When a neutral arsenic monovacancy (site 1 of 3) in La₂Cu₃AuAs₄ [P4̄m2] (40-atom supercell, referenced to the pure elements) is calculated with vdW-DF2 (remark: doubtful: it includes the strain energy of another functional's geometry), the formation energy is -1.03 eV.
When ordered Cd₀.₇₅Zn₀.₂₅S₀.₇₅Te₀.₂₅ [P3m1] is calculated with r²SCAN, the ΔHf is -0.72 eV atom⁻¹.
We ran r²SCAN on a neutral C interstitial in WCrCo2 [P4/mmm] (32-atom cell) and found that its displacement d_max of the most displaced host atom is 0.102 angstrom.
We ran HSEsol on Cs₂PtF₆ (101̄0) [P3̄m1] (10.7 Å thick film) and found that its ionisation energy is 6.89 eV.
We ran optB88-vdW on a free-standing 2D crystal of WReSe₃S and found that its ΔHf is -0.33 eV atom⁻¹.
We ran HSE06+D3(BJ) on a free-standing 2D crystal of ordered In₀.₈₇₅Ga₀.₁₂₅Se [Cm] (2-layer) (remark: doubtful) and found that its EA is 4.18 eV.
When a neutral hafnium monovacancy in Hf₂GaC [R3̄m] (supercell size: 28 atoms) is calculated with r²SCAN, the electronic DOS in a window of about ±0.4 eV centered on the Fermi energy is 0.382 states/eV per atom.
When a neutral iron monovacancy (site 2 of 3) in Hf₂ZrFe₉ [R3̄m] (36-atom supercell, referenced to the pure elements) is calculated with PBEsol, the formation energy is 1.87 eV.
We ran r2SCAN+SOC on the (001) surface of TiPd2 [I4/mmm] (17.2 Å film) and found that its surface energy is 1.80 J m⁻².
We ran PBEsol on Mn₂Sn₃O₈ [C2/m] (remark: without LO-TO splitting) and found that its highest Γ-point phonon frequency is 614 1/cm.
When the (001) surface of RbAuCdS2 [Pcca] (13.9 Å film) is calculated with HSE06, the surface energy is 0.52 J m⁻².
We ran HSE06 on HfPdNi [I4mm] (remark: doubtful: it includes the strain energy of another functional's geometry) and found that its ΔHf is -0.69 eV atom⁻¹.
We ran r²SCAN on Hf₂TiSiGe [Pmc2₁] and found that its mean Ge–neighbor distance (9 nearest neighbors) is 2.729 angstrom.
We ran PBEsol on bismuth-site antimony in Pt₂BiTe₃ [P3̄m1] (1-in-6 replacement) and found that its energy of substitution is -0.14 eV.
When aluminum-site lead in Ca₂Pd₄AlGe₃ [P4̄m2] (1-in-4 replacement) is calculated with AM05, the electronic DOS in a window of about ±0.4 eV centered on the Fermi energy is 0.505 states/eV per atom.
We ran SevenNet-0+D3(BJ) (machine-learned potential) on K₂SrZn₂S₄ [C2/m] and found that its Voigt–Reuss–Hill shear modulus is 13.82 GPa, its Hill-averaged Young's modulus is 35.79 GPa, its Poisson's ratio (Hill) is 0.295, its longitudinal acoustic velocity (polycrystalline average) is 3.859 km s⁻¹, its transverse elastic wave velocity in the polycrystal is 2.081 km s⁻¹ and its Debye temperature from elastic constants is 237.9 K.